First-principles data

formula, symmetry, case, method, remark, result
Ru2BC, P-6m2, "m/n superlattice, m = 4, n = 4", DFT-r2SCAN, -, crystal density 9.383 g/cm^3; mean NN distance 2.143 angstrom; cell length a 2.891 angstrom; lattice parameter c 22.00 angstrom; mean separation ⟨d⟩ between boron and its 6 closest neighbors 2.185 angstrom; mean separation ⟨d⟩ between carbon and its 6 closest neighbors 2.141 angstrom
Ti2SeS, P-6m2, "m/n superlattice, m = 1, n = 1", DFT-r2SCAN, -, crystal density 5.373 g/cm^3; mean NN distance 2.516 angstrom; cell length a 3.341 angstrom; lattice parameter c 6.610 angstrom; mean separation ⟨d⟩ between selenium and its 6 closest neighbors 2.590 angstrom; mean separation ⟨d⟩ between sulfur and its 6 closest neighbors 2.491 angstrom
MnFeCo2Ge2, P2_1/c, "m/n superlattice, m = 2, n = 2", DFT-r2SCAN, -, crystal density 8.160 g/cm^3; mean NN distance 2.377 angstrom; cell length a 7.424 angstrom; lattice parameter b 6.952 angstrom; lattice parameter c 5.897 angstrom; conventional-cell β 90.07 deg
Zr2Mn2Zn6CuHg, R3m, "m/n superlattice, m = 2, n = 2", DFT-PBEsol, -, crystal density 8.824 g/cm^3; mean NN distance 2.601 angstrom; cell length a 4.990 angstrom; lattice parameter c 49.67 angstrom; mean separation ⟨d⟩ between copper and its 6 closest neighbors 2.430 angstrom; mean separation ⟨d⟩ between mercury and its 6 closest neighbors 2.615 angstrom
CsKRbAu3As2, R3m, "m/n superlattice, m = 1, n = 1", DFT-HSE06, -, crystal density 6.697 g/cm^3; mean NN distance 2.914 angstrom; cell length a 6.426 angstrom; lattice parameter c 20.77 angstrom; mean separation ⟨d⟩ between rubidium and its 14 closest neighbors 3.748 angstrom; mean separation ⟨d⟩ between potassium and its 14 closest neighbors 3.747 angstrom
HfTiWAl2Ga, P2/m, "m/n superlattice, m = 2, n = 2", DFT-r2SCAN, -, crystal density 8.878 g/cm^3; mean NN distance 2.724 angstrom; cell length a 5.242 angstrom; lattice parameter b 5.186 angstrom; lattice parameter c 7.348 angstrom; conventional-cell β 91.34 deg
MoTeSeF, P2/m, 1 + 1 superlattice, DFT-r2SCAN, "doubtful: the cells may differ in a second way, such as a distortion that only some of them made, so their differences needn't come from the stated change", crystal density 7.264 g/cm^3; mean NN distance 2.531 angstrom; ⟨d_NN⟩ for Te 2.471 angstrom; ⟨d_NN⟩ for Se 2.531 angstrom
IrCoGe, P4/nmm, -, DFT-r2SCAN, -, crystal density 13.38 g/cm^3; mean NN distance 2.420 angstrom; cell length a 3.644 angstrom; lattice parameter c 6.055 angstrom; mean separation ⟨d⟩ between germanium and its 9 closest neighbors 2.507 angstrom